Calculated properties

| Crystal | Space group | System | Theory | Result |
|---|---|---|---|---|
| HfNi6Si6 | P6/mmm | (10-11) slab, 11.1 Å thick | SOGGA | N(E) within ~0.2 eV of E_F 0.591 states/eV per atom |
| CoFCl | P21/m | sheet, 2 layers | rVV10 | highest spin magnetic moment among all atomic sites 2.553 Bohr magnetons |